Computed values

monoclinic HfO2 [P21/c], Ru on Hf's site, net spin 1 μB at charge -1 and 0 μB at charge -2 / HISS (remark: such values missed their lab check) / Franck–Condon shift d_FC in charge state -1, from the geometry of charge state -2 1.01 eV / mean number of phonons emitted (Huang–Rhys factor) on relaxing in charge state -1 from the charge -2 geometry 20 / effective vibrational quantum ħΩ at charge -1 along the generalized coordinate Q between charge states -1 and -2 44 meV / Franck–Condon shift d_FC in charge state -2, from the geometry of charge state -1 0.97 eV / mean number of phonons emitted (Huang–Rhys factor) on relaxing in charge state -2 from the charge -1 geometry 20 / effective vibrational quantum ħΩ at charge -2 along the generalized coordinate Q between charge states -1 and -2 42 meV